Computed values

According to optB88-vdW, a S-for-N substitution in CrMo<sub>2</sub>CN<sub>2</sub> [P-6m2] (1 in 8) (remark: doubtful) has a DOS near E<sub>F</sub> (about ±0.4 eV) of 0.527 states/eV per atom, a spin polarisation of the electronic states near the Fermi level of 4.91 %, a net μ<sub>spin</sub> per cell of 0.993 Bohr magnetons and a maximum site-projected spin moment of 2.243 Bohr magnetons. According to TM, Pt<sub>4</sub>Cu<sub>2</sub>Al<sub>9</sub> intermetallic [P-1] has a DOS near E<sub>F</sub> (about ±0.4 eV) of 0.219 states/eV per atom. According to TM, a neutral W vacancy (site 1 of 2) in HfW2TiO8 [Imm2] (36-atom cell) has a DOS near E<sub>F</sub> (about ±0.4 eV) of 0.343 states/eV per atom. According to r2SCAN, ordered Hf<sub>0.2</sub>Ti<sub>0.8</sub>C [C2/m] has a DOS near E<sub>F</sub> (about ±0.4 eV) of 0.137 states/eV per atom. According to r2SCAN, a Sn-for-Ni substitution in L12 Ni<sub>3</sub>Fe (1 in 24) has a DOS near E<sub>F</sub> (about ±0.4 eV) of 0.686 states/eV per atom, a spin polarisation of the electronic states near the Fermi level of -58.10 %, a net μ<sub>spin</sub> per cell of 40.87 Bohr magnetons and a maximum site-projected spin moment of 3.231 Bohr magnetons. According to r2SCAN, a neutral Ni-on-Al antisite (site 3 of 3) in Ni4AuAl3 [P4/mmm] (32-atom cell) (remark: doubtful: the average over energy may be far from the value at the Fermi level itself, and can even change the other way) has a DOS near E<sub>F</sub> (about ±0.4 eV) of 0.523 states/eV per atom. According to r2SCAN+rVV10, a Ru-for-Co substitution in CoPtNi<sub>2</sub>Al<sub>2</sub> intermetallic [P4mm] (1 in 4) has a DOS near E<sub>F</sub> (about ±0.4 eV) of 0.654 states/eV per atom, a spin polarisation of the electronic states near the Fermi level of -19.62 %, a net μ<sub>spin</sub> per cell of 6.351 Bohr magnetons and a maximum site-projected spin moment of 1.786 Bohr magnetons. According to r2SCAN, a neutral missing Cu atom in PtCuAl<sub>6</sub> intermetallic [Pmmm] (32-atom cell) has a DOS near E<sub>F</sub> (about ±0.4 eV) of 0.364 states/eV per atom. At the BEEF-vdW level, Ti5Mn4Fe [P4/mmm] shows a DOS near E<sub>F</sub> (about ±0.4 eV) of 0.993 states/eV per atom, a spin polarisation of the electronic states near the Fermi level of -54.45 % and a maximum site-projected spin moment of 1.173 Bohr magnetons. At the LDA level, the neutral Hf self-interstitial in Hf<sub>2</sub>NbS<sub>3</sub>Te<sub>3</sub> [P3m1] (36-atom cell) shows a DOS near E<sub>F</sub> (about ±0.4 eV) of 0.347 states/eV per atom. At the MGGAC level, a Pd-for-Al substitution in MoSi2-type Au<sub>2</sub>Al [I4/mmm] (1 in 9) shows a DOS near E<sub>F</sub> (about ±0.4 eV) of 0.256 states/eV per atom. At the HSE06 level, MnFeAu<sub>4</sub>Pd<sub>3</sub> intermetallic [Cm] shows a DOS near E<sub>F</sub> (about ±0.4 eV) of 0.295 states/eV per atom, a spin polarisation of the electronic states near the Fermi level of -14.09 %, a maximum site-projected spin moment of 4.535 Bohr magnetons and a formation energy referenced to the C2/m phases of Mn<sub>2</sub>Au<sub>4</sub>Pd<sub>3</sub> and Fe<sub>2</sub>Au<sub>4</sub>Pd<sub>3</sub> of 0.234 meV/atom. At the r2SCAN level, a S-for-Te substitution (site 4 of 5) in Ti<sub>3</sub>Te<sub>5</sub> (titanium telluride) [P-1] (1 in 20) shows a DOS near E<sub>F</sub> (about ±0.4 eV) of 0.673 states/eV per atom. At the PBEsol level, a Cd-for-Sn substitution (6-fold site) in Nb<sub>10</sub>Sn<sub>7</sub> intermetallic [P-31m] (1 in 14) shows a DOS near E<sub>F</sub> (about ±0.4 eV) of 0.641 states/eV per atom. According to vdW-DF2, a neutral Te vacancy (site 5 of 6) in BiSb2GaTe6 [Cm] (30-atom cell) (remark: doubtful: the average over energy may be far from the value at the Fermi level itself, and can even change the other way) has a DOS near E<sub>F</sub> (about ±0.4 eV) of 0.328 states/eV per atom. According to rev-vdW-DF2, As substituting for Se (site 2 of 4) in NbW3Se8 [Pmm2] (1 in 16) has a DOS near E<sub>F</sub> (about ±0.4 eV) of 0.458 states/eV per atom.